First-principles data

We ran HSE06 + SOC on n-type carriers in Pb₂(SeO₄)F₂ (space group C2/c) and found that its highest power factor over relaxation time (300 K) is 18 ×10¹⁰ W/(m K² s), its highest power factor over relaxation time (600 K) is 33 ×10¹⁰ W/(m K² s) and its highest power factor over relaxation time (900 K) is 40 ×10¹⁰ W/(m K² s).
When Y3GaO6 (space group Cmc21) (at 300 K) is calculated with r2SCAN, the frequency below which heat is carried (50%) is 67 cm-1 and the frequency below which heat is carried (90%) is 165 cm-1.
When electrons in LaMoN3 (space group R3c) is calculated with r2SCAN + SOC (remark: The undoped crystal's own electrons and holes change the coefficient by 10 μV/K or more up to 10¹⁸ per cm³ at 900 K, and the second set's often at heavier doping and lower temperature too. Those values hang on the gap, and on giving electrons and holes the same relaxation time. r2SCAN usually makes a gap too narrow. HSE06 gives these bands a gap of 1.91 eV), the Seebeck coefficient at 900 K (doping 1e+18 per cm³) is -769 μV/K, the Seebeck coefficient at 900 K (doping 1e+19 per cm³) is -591 μV/K, the Seebeck coefficient at 900 K (doping 1e+20 per cm³) is -394 μV/K and the Seebeck coefficient at 900 K (doping 1e+21 per cm³) is -205 μV/K.
When Ag₂HgSnTeS₃ (space group Cm) is calculated with r2SCAN+rVV10, the mean on site force constant (Ag) is 49 N/m, the mean on site force constant (Hg) is 62 N/m, the mean on site force constant (Sn) is 194 N/m, the mean on site force constant (Te) is 110 N/m and the mean on site force constant (S) is 118 N/m.
When MnOF (space group C2/m) is calculated with r2SCAN+U, the highest phonon frequency is 811 cm-1, the highest longitudinal phonon frequency at gamma is 797 cm-1, the mean phonon frequency is 344 cm-1, the Debye temperature of the mean phonon frequency is 659 K, the widest phonon gap is 10 cm-1 and the zero point energy is 63.9 meV/atom.
When AgPdRhO4 (space group Imma) is calculated with r2SCAN + SOC (remark: The undoped crystal's own electrons and holes change the coefficient by 10 μV/K or more up to 10¹⁸ per cm³ at 300 K, up to 10²⁰ at 600 K and up to 10²¹ at 900 K, and the second set's often at heavier doping and lower temperature too. Those values, of which some even have their sign reversed, hang on the gap, and on giving electrons and holes the same relaxation time. r2SCAN usually makes a gap too narrow. HSE06 gives these bands a gap of 1.21 eV), the undoped Seebeck coefficient (c, 300 K) is -98 μV/K, the undoped Seebeck coefficient (c, 600 K) is -103 μV/K and the undoped Seebeck coefficient (c, 900 K) is -86 μV/K.
We ran r2SCAN on CaTi₂O₅ (space group C2) and found that its refractive indices for light polarised (at θ = 28° from z and φ = 180° from x) is 2.143, its refractive indices for light polarised (at θ = 62° from z and φ = 0° from x) is 2.171 and its refractive indices for light polarised (along b) is 2.309.
When B₄C (space group Cm) is calculated with r2SCAN, the band gap's slope at 300 K is -0.21 meV/K, the band gap's zero point shift is -204 meV, the band gap's shift at 300 K is -228 meV, the band gap's change from 0 to 300 K is -24 meV and the mean electronic permittivity is 6.80.
When WMo₃Se₈ (space group P-6m2) is calculated with r2SCAN, the refractive indices for light polarised (across c) is 3.946 and the refractive indices for light polarised (along c) is 2.579.
We ran r2SCAN on tetrataenite (FeNi) (calculated at 300 K) and found that its frequency below which heat is carried (50%) is 167 cm-1 and its frequency below which heat is carried (90%) is 236 cm-1.
When C18H6Mg3O12 (space group R-3) is calculated with r2SCAN+rVV10 and r2SCAN, the strongest infrared line is 1379 cm-1, the strongest infrared line's intensity is 5685 km/mol, the total infrared intensity is 18675 km/mol and the highest polar longitudinal frequency is 3166 cm-1.
We ran r2SCAN on ZnCr₂Se₂S₂ (space group F-43m) and found that its rms displacement along one axis at 0 K (Zn) is 0.045 Å, its rms displacement along one axis at 0 K (Cr) is 0.042 Å, its rms displacement along one axis at 0 K (Se) is 0.039 Å and its rms displacement along one axis at 0 K (S) is 0.048 Å.
When ZnIr₂S₄ (space group Fd-3m) is calculated with r2SCAN, the mean phonon frequency (Zn) is 140 cm-1, the mean phonon frequency (Ir) is 159 cm-1 and the mean phonon frequency (S) is 326 cm-1.
When electrons in Ba(OH)Cl (space group Pnma) is calculated with r2SCAN + SOC, the Seebeck coefficient at 900 K (doping 1e+18 per cm³) is -578 μV/K, the Seebeck coefficient at 900 K (doping 1e+19 per cm³) is -381 μV/K, the Seebeck coefficient at 900 K (doping 1e+20 per cm³) is -198 μV/K and the Seebeck coefficient at 900 K (doping 1e+21 per cm³) is -107 μV/K.
When n-type carriers in Sc₄O₄Se₃ (space group Amm2) is calculated with HSE06 + SOC, the Seebeck coefficient at 600 K (doping 1e+18 per cm³) is -590 μV/K, the Seebeck coefficient at 600 K (doping 1e+19 per cm³) is -392 μV/K, the Seebeck coefficient at 600 K (doping 1e+20 per cm³) is -195 μV/K and the Seebeck coefficient at 600 K (doping 1e+21 per cm³) is -41 μV/K.
We ran HSE06 + SOC on hole carriers in SrTa₂O₆ (space group C2/m) and found that its Seebeck coefficient at 300 K (doping 1e+18 per cm³) is 665 μV/K, its Seebeck coefficient at 300 K (doping 1e+19 per cm³) is 468 μV/K, its Seebeck coefficient at 300 K (doping 1e+20 per cm³) is 284 μV/K and its Seebeck coefficient at 300 K (doping 1e+21 per cm³) is 150 μV/K.
When n-type carriers in MgSeO₄ (space group Cmcm) is calculated with r2SCAN + SOC, the Seebeck coefficient at 600 K (doping 1e+18 per cm³) is -502 μV/K, the Seebeck coefficient at 600 K (doping 1e+19 per cm³) is -306 μV/K and the Seebeck coefficient at 600 K (doping 1e+20 per cm³) is -131 μV/K.
When Ga₂TeS₂ (space group I4₁md) is calculated with HSE06, the electronic permittivity is 5.77, the refractive index is 2.40, the birefringence is 0.070, the reflectance below the gap is 0.170 and the electronic polarisability is 18.6 Å³ per formula unit.
When hole carriers in monoclinic GaTe (space group C2/m) is calculated with r2SCAN + SOC, the Seebeck coefficient at 300 K (doping 1e+18 per cm³) is 473 μV/K, the Seebeck coefficient at 300 K (doping 1e+19 per cm³) is 282 μV/K, the Seebeck coefficient at 300 K (doping 1e+20 per cm³) is 118 μV/K and the Seebeck coefficient at 300 K (doping 1e+21 per cm³) is 22 μV/K.
We ran r2SCAN on Cu(PF₆)F (space group Imma) and found that its highest phonon frequency is 985 cm-1, its highest longitudinal phonon frequency at gamma is 985 cm-1, its mean phonon frequency is 384 cm-1, its Debye temperature of the mean phonon frequency is 737 K, its widest phonon gap is 63 cm-1 and its zero point energy is 71.5 meV/atom.
When Ag₆RhF₁₂ (space group R-3) is calculated with r2SCAN, the rms displacement at 298 K (Ag, c) is 0.126 Å, the rms displacement at 298 K (Ag, perpendicular to c) is 0.132 Å, the rms displacement at 298 K (Rh, c) is 0.106 Å, the rms displacement at 298 K (Rh, perpendicular to c) is 0.106 Å, the rms displacement at 298 K (F, c) is 0.164 Å and the rms displacement at 298 K (F, perpendicular to c) is 0.161 Å.
We ran HSE06 + SOC on n-type carriers in CaRhF₅ (space group C2/c) and found that its Seebeck coefficient at 900 K (doping 1e+18 per cm³) is -782 μV/K, its Seebeck coefficient at 900 K (doping 1e+19 per cm³) is -584 μV/K, its Seebeck coefficient at 900 K (doping 1e+20 per cm³) is -385 μV/K and its Seebeck coefficient at 900 K (doping 1e+21 per cm³) is -184 μV/K.
We ran r2SCAN on CuFeS2 (space group I-42d) and found that its rms displacement at 298 K (Cu, c) is 0.122 Å, its rms displacement at 298 K (Cu, perpendicular to c) is 0.122 Å, its rms displacement at 298 K (Fe, c) is 0.099 Å, its rms displacement at 298 K (Fe, perpendicular to c) is 0.099 Å, its rms displacement at 298 K (S, c) is 0.101 Å and its rms displacement at 298 K (S, perpendicular to c) is 0.099 Å.
When Ge₂TeSe (space group Pm) is calculated with HSE06 + SOC, the undoped Seebeck coefficient (300 K) is 43 μV/K, the undoped Seebeck coefficient (600 K) is 43 μV/K and the undoped Seebeck coefficient (900 K) is 56 μV/K.